{"formula": "non-resonant production of the fragment ion pair Ta⁺ + NH2⁻ by electron impact on gaseous Ta(NH2)", "xc": "ωB97M-V//ωB97X-D3(BJ)", "remark": "not checked against measurements; an atom's spin-orbit lowering may be too small", "thermochemical reaction threshold ΔE(0 K) [eV]": 10.90}
{"formula": "the gas-phase dissociative ionization e⁻ + POBr2 → POBr⁺ + Br + 2 e⁻", "xc": "CCSD(T)//ωB97X-D3(BJ)", "remark": "not checked against measurements", "thermochemical reaction threshold ΔE(0 K) [eV]": 11.65}
{"formula": "gas-phase dissociative ionization e⁻ + Cu(acac)(PH3) → Cu(acac) + PH3⁺ + 2 e⁻", "case": "acac: acetylacetonato", "xc": "r²SCAN-D4//ωB97X-D3(BJ)", "remark": "not checked against measurements", "thermochemical reaction threshold ΔE(0 K) [eV]": 11.35}
{"formula": "gas-phase electron–OCH3 collision process yielding the HCHO⁺ fragment ion, a neutral H atom and 2 free electrons", "case": "parent molecule: methoxy radical", "xc": "ωB97M-V//ωB97X-D3(BJ)", "remark": "not checked against measurements", "thermochemical reaction threshold ΔE(0 K) [eV]": 11.69}
{"formula": "gas-phase EI fragmentation pathway ScCl3(NH3) + e⁻ → ScCl2(NH3) + Cl⁺ + 2e⁻", "xc": "B2GP-PLYP-D3(BJ)//ωB97X-D3(BJ)", "remark": "not checked against measurements", "thermochemical reaction threshold ΔE(0 K) [eV]": 18.27}
{"formula": "gas-phase ion-pair formation e⁻ + AlH3(NHMe2) → AlH2(NHMe2)⁺ + H⁻ + e⁻", "xc": "PBE0-D3(BJ)//ωB97X-D3(BJ)", "remark": "not checked against measurements", "thermochemical reaction threshold ΔE(0 K) [eV]": 8.35}
{"formula": "gas-phase dissociative ionization e⁻ + PH(NMe2) → PH + NMe2⁺ + 2 e⁻", "xc": "ωB97M-V//ωB97X-D3(BJ)", "remark": "not checked against measurements; a ground state's spin is unsure; the ion is taken intact, though it has a lower isomer", "thermochemical reaction threshold ΔE(0 K) [eV]": 11.81}
{"formula": "gas-phase dissociative ionization e⁻ + C3F8 → i-C3F7⁺ + F + 2 e⁻", "case": "parent molecule: octafluoropropane", "xc": "B2GP-PLYP-D3(BJ)//ωB97X-D3(BJ)", "remark": "this method's mean absolute error is over its lab check's limit", "thermochemical reaction threshold ΔE(0 K) [eV]": 14.93}
{"formula": "the gas-phase ion-pair formation e⁻ + SiCl(OH) → Si(OH)⁺ + Cl⁻ + e⁻", "xc": "PBE0-D3(BJ)//ωB97X-D3(BJ)", "remark": "not checked against measurements", "thermochemical reaction threshold ΔE(0 K) [eV]": 7.84}
{"formula": "gas-phase dissociative ionization e⁻ + Si(iPr)F2 → SiF2⁺ + iPr + 2 e⁻", "xc": "r²SCAN-D4//ωB97X-D3(BJ)", "remark": "not checked against measurements", "thermochemical reaction threshold ΔE(0 K) [eV]": 12.01}
{"formula": "electron-impact fragmentation of ICN gas into the anion CN⁻ and the atomic cation I⁺", "case": "parent molecule: cyanogen iodide", "xc": "r²SCAN-D4//ωB97X-D3(BJ)", "remark": "not checked against measurements", "thermochemical reaction threshold ΔE(0 K) [eV]": 9.93}
{"formula": "gas-phase ionizing electron–SiCl3(O2CH) collision yielding SiCl3 + O2CH⁺ + 2e (fragment ion rearranged)", "xc": "PBE0-D3(BJ)//ωB97X-D3(BJ)", "remark": "not checked against measurements", "thermochemical reaction threshold ΔE(0 K) [eV]": 12.37}
{"formula": "the gas-phase ion-pair formation e⁻ + GeCl2(NH2)2 → GeCl2(NH2)⁺ + NH2⁻ + e⁻", "xc": "PBE0-D3(BJ)//ωB97X-D3(BJ)", "remark": "not checked against measurements", "thermochemical reaction threshold ΔE(0 K) [eV]": 10.65}
{"formula": "gas-phase dissociative electron attachment e⁻ + Ru(MeCp)2 → Ru(MeCp)⁻ + MeCp", "xc": "r²SCAN-D4//ωB97X-D3(BJ)", "remark": "not checked against measurements; a ground state's spin is unsure", "thermochemical reaction threshold ΔE(0 K) [eV]": 5.15}
{"formula": "gas-phase dissociative ionization e⁻ + Ta(O)Me2 → Ta(O)Me + CH3⁺ + 2 e⁻", "xc": "CCSD(T)//ωB97X-D3(BJ)", "remark": "not checked against measurements", "thermochemical reaction threshold ΔE(0 K) [eV]": 13.09}
{"formula": "gas-phase dissociative ionization e⁻ + HfCpCl3 → HfCpCl2 + Cl⁺ + 2 e⁻", "xc": "B2GP-PLYP-D3(BJ)//ωB97X-D3(BJ)", "remark": "not checked against measurements", "thermochemical reaction threshold ΔE(0 K) [eV]": 17.99}